Relaxed structures from a DFT study of V on Rh's site at the 1/2⟨110⟩ edge dislocation in Rh (Fm-3m)

They can include metastable forms and reference structures, such as a clean host or a free molecule. Learned potentials proposed many of the starting structures, and made any amorphous part.

The defect in the perfect supercell (Rh287V), relaxed in PBEsol with the first 48 atoms held:
288
Lattice="21.3903 0 0 10.6951 19.6482 0 0 0 9.2623" pbc="T T T"
Rh 5.348 6.549 0
Rh 8.021 6.549 0
Rh 10.695 6.549 0
Rh 13.369 6.549 0
Rh 9.358 2.183 0.772
Rh 17.38 8.733 0.772
Rh 20.053 8.733 0.772
Rh 22.727 8.733 0.772
Rh 20.053 15.282 0.772
Rh 8.021 4.366 1.544
Rh 10.695 4.366 1.544
Rh 18.717 10.916 1.544
Rh 21.39 10.916 1.544
Rh 9.358 0 2.316
Rh 6.685 6.549 2.316
Rh 9.358 6.549 2.316
Rh 12.032 6.549 2.316
Rh 20.053 13.099 2.316
Rh 16.043 8.733 3.087
Rh 18.717 8.733 3.087
Rh 21.39 8.733 3.087
Rh 24.064 8.733 3.087
Rh 9.358 4.366 3.859
Rh 20.053 10.916 3.859
Rh 5.348 6.549 4.631
Rh 8.021 6.549 4.631
Rh 10.695 6.549 4.631
Rh 13.369 6.549 4.631
Rh 9.358 2.183 5.403
Rh 17.38 8.733 5.403
Rh 20.053 8.733 5.403
Rh 22.727 8.733 5.403
Rh 20.053 15.282 5.403
Rh 8.021 4.366 6.175
Rh 10.695 4.366 6.175
Rh 18.717 10.916 6.175
Rh 21.39 10.916 6.175
Rh 9.358 0 6.947
Rh 6.685 6.549 6.947
Rh 9.358 6.549 6.947
Rh 12.032 6.549 6.947
Rh 20.053 13.099 6.947
Rh 16.043 8.733 7.719
Rh 18.717 8.733 7.719
Rh 21.39 8.733 7.719
Rh 24.064 8.733 7.719
Rh 9.358 4.366 8.49
Rh 20.053 10.916 8.49
Rh 2.668 -0.002 0
Rh 5.346 0.001 0.001
Rh 8.021 0 0
Rh 10.695 0 0
Rh 13.369 0.001 0.001
Rh 16.048 -0.002 0
Rh 18.717 6.549 0.001
Rh 21.39 6.549 0.001
Rh 16.043 6.55 0
Rh 24.064 6.55 0
Rh 8.023 13.104 -0.001
Rh 10.692 13.104 0
Rh 16.042 13.099 -0.001
Rh 18.716 13.099 0
Rh 21.39 13.099 0
Rh 24.064 13.099 -0.001
Rh 1.343 2.195 0.775
Rh 4.011 2.183 0.772
Rh 6.685 2.183 0.773
Rh 12.031 2.183 0.772
Rh 14.705 2.183 0.772
Rh 17.372 2.195 0.775
Rh 20.053 2.178 0.769
Rh 6.684 8.732 0.772
Rh 9.358 8.732 0.771
Rh 12.032 8.732 0.772
Rh 14.706 8.732 0.772
Rh 25.401 8.732 0.772
Rh 9.358 15.308 0.755
Rh 12.028 15.284 0.77
Rh 14.702 15.284 0.77
Rh 17.379 15.282 0.772
Rh 22.727 15.282 0.771
Rh 25.404 15.284 0.769
Rh 28.078 15.284 0.771
Rh 2.673 4.366 1.544
Rh 5.348 4.366 1.544
Rh 13.368 4.366 1.544
Rh 16.043 4.366 1.544
Rh 18.717 4.367 1.543
Rh 21.389 4.367 1.543
Rh 8.021 10.915 1.543
Rh 10.695 10.915 1.544
Rh 13.368 10.916 1.543
Rh 16.043 10.916 1.543
Rh 24.064 10.915 1.544
Rh 26.738 10.916 1.543
Rh 10.678 17.466 1.518
Rh 13.363 17.466 1.541
Rh 16.043 17.465 1.546
Rh 18.717 17.465 1.544
Rh 21.389 17.465 1.544
Rh 24.063 17.465 1.546
Rh 26.743 17.466 1.541
Rh 29.427 17.465 1.517
Rh 1.333 -0.002 2.312
Rh 4.006 -0.002 2.314
Rh 6.684 0 2.316
Rh 12.032 0 2.316
Rh 14.709 -0.002 2.314
Rh 17.383 -0.001 2.311
Rh 4.009 6.547 2.315
Rh 14.707 6.547 2.315
Rh 20.053 6.547 2.318
Rh 17.38 6.55 2.316
Rh 22.727 6.55 2.316
Rh 9.358 13.089 2.325
Rh 12.029 13.102 2.315
Rh 14.705 13.099 2.314
Rh 17.379 13.099 2.316
Rh 22.727 13.099 2.315
Rh 25.401 13.099 2.314
Rh 28.078 13.101 2.314
Rh 30.748 19.645 2.317
Rh 2.674 2.182 3.089
Rh 5.347 2.182 3.088
Rh 8.021 2.183 3.088
Rh 10.695 2.183 3.088
Rh 13.369 2.182 3.088
Rh 16.042 2.182 3.089
Rh 18.716 2.181 3.083
Rh 21.39 2.18 3.083
Rh 5.348 8.733 3.087
Rh 8.021 8.732 3.087
Rh 10.695 8.732 3.087
Rh 13.369 8.733 3.087
Rh 10.693 15.287 3.087
Rh 13.366 15.284 3.086
Rh 16.041 15.282 3.088
Rh 18.716 15.282 3.087
Rh 21.39 15.281 3.087
Rh 24.064 15.282 3.087
Rh 26.74 15.284 3.086
Rh 29.414 15.287 3.087
Rh 4.011 4.366 3.86
Rh 6.684 4.366 3.86
Rh 12.032 4.366 3.86
Rh 14.705 4.365 3.86
Rh 17.38 4.365 3.859
Rh 20.053 4.365 3.86
Rh 22.727 4.365 3.86
Rh 6.684 10.917 3.859
Rh 9.358 10.917 3.859
Rh 12.032 10.917 3.859
Rh 14.706 10.916 3.858
Rh 17.38 10.916 3.859
Rh 22.727 10.916 3.859
Rh 25.401 10.916 3.859
Rh 12.045 17.465 3.86
Rh 14.708 17.465 3.86
Rh 17.381 17.465 3.859
Rh 20.053 17.465 3.86
Rh 22.725 17.465 3.86
Rh 25.399 17.465 3.859
Rh 28.061 17.465 3.859
Rh 30.748 17.465 3.859
Rh 5.347 0 4.632
Rh 8.021 0.001 4.632
Rh 10.696 0 4.632
Rh 13.37 -0.001 4.631
Rh 16.045 -0.002 4.633
Rh 16.043 6.549 4.631
Rh 24.064 6.549 4.631
Rh 18.716 6.55 4.632
Rh 21.391 6.55 4.632
Rh 8.021 13.102 4.635
Rh 10.695 13.101 4.636
Rh 13.369 13.101 4.63
Rh 16.042 13.1 4.631
Rh 18.716 13.099 4.631
Rh 21.39 13.099 4.631
Rh 24.064 13.1 4.631
Rh 26.737 13.1 4.63
Rh 10.693 19.643 4.632
Rh 13.366 19.646 4.633
Rh 29.414 19.643 4.632
Rh 1.334 2.18 5.404
Rh 4.01 2.183 5.404
Rh 6.684 2.183 5.404
Rh 12.032 2.183 5.403
Rh 14.706 2.183 5.405
Rh 17.383 2.18 5.404
Rh 20.053 2.193 5.394
Rh 6.685 8.732 5.403
Rh 9.358 8.734 5.4
Rh 12.031 8.732 5.403
Rh 14.704 8.735 5.403
Rh 25.402 8.735 5.403
Rh 9.359 15.286 5.402
Rh 12.029 15.283 5.408
Rh 14.702 15.284 5.405
Rh 17.38 15.282 5.403
Rh 22.727 15.282 5.403
Rh 25.405 15.284 5.405
Rh 28.078 15.284 5.407
Rh 2.673 4.366 6.176
Rh 5.347 4.367 6.175
Rh 13.369 4.367 6.176
Rh 16.043 4.366 6.176
Rh 18.716 4.367 6.175
Rh 21.39 4.367 6.176
Rh 8.022 10.915 6.176
Rh 10.694 10.915 6.176
Rh 13.369 10.916 6.175
Rh 16.044 10.916 6.175
Rh 24.063 10.916 6.175
Rh 26.738 10.916 6.175
Rh 10.679 17.465 6.202
Rh 13.363 17.464 6.178
Rh 16.043 17.465 6.173
Rh 18.717 17.465 6.175
Rh 21.39 17.465 6.175
Rh 24.064 17.465 6.173
Rh 26.744 17.464 6.178
Rh 29.428 17.465 6.201
Rh 1.333 -0.002 6.948
Rh 6.684 0 6.947
Rh 12.032 0 6.947
Rh 20.053 6.55 6.948
Rh 4.011 6.55 6.947
Rh 14.706 6.551 6.946
Rh 17.38 6.55 6.947
Rh 22.727 6.551 6.947
Rh 9.358 13.104 6.949
Rh 12.039 13.086 6.944
Rh 14.706 13.099 6.946
Rh 17.38 13.099 6.946
Rh 22.727 13.099 6.946
Rh 25.4 13.1 6.946
Rh 28.068 13.087 6.944
Rh 14.703 19.646 6.949
Rh 25.404 19.646 6.949
Rh 28.079 19.646 6.948
Rh 30.749 19.622 6.964
Rh 2.671 2.181 7.72
Rh 5.347 2.183 7.719
Rh 8.021 2.183 7.719
Rh 10.695 2.183 7.719
Rh 13.369 2.183 7.719
Rh 16.046 2.181 7.72
Rh 18.72 2.178 7.719
Rh 21.388 2.178 7.719
Rh 5.348 8.732 7.718
Rh 8.022 8.733 7.718
Rh 10.694 8.732 7.718
Rh 13.368 8.732 7.719
Rh 10.679 15.307 7.727
Rh 13.363 15.284 7.719
Rh 16.042 15.281 7.718
Rh 18.716 15.282 7.719
Rh 21.39 15.282 7.719
Rh 24.065 15.281 7.718
Rh 26.743 15.284 7.719
Rh 29.427 15.306 7.727
Rh 4.011 4.366 8.49
Rh 6.684 4.366 8.491
Rh 12.032 4.366 8.491
Rh 14.706 4.366 8.49
Rh 17.381 4.367 8.489
Rh 20.053 4.361 8.49
Rh 22.727 4.367 8.489
Rh 6.685 10.915 8.492
Rh 9.358 10.921 8.491
Rh 12.031 10.914 8.492
Rh 14.705 10.916 8.491
Rh 17.38 10.916 8.491
Rh 22.727 10.916 8.491
Rh 25.401 10.916 8.491
Rh 12 17.465 8.49
Rh 14.715 17.465 8.49
Rh 17.376 17.465 8.491
Rh 20.053 17.465 8.491
Rh 22.73 17.465 8.49
Rh 25.391 17.465 8.491
Rh 28.107 17.465 8.491
V 30.749 17.465 8.491
Rh 13.365 13.101 9.261
Rh 26.741 13.101 9.261
Rh 29.427 19.624 9.254
Rh 32.069 19.624 9.254
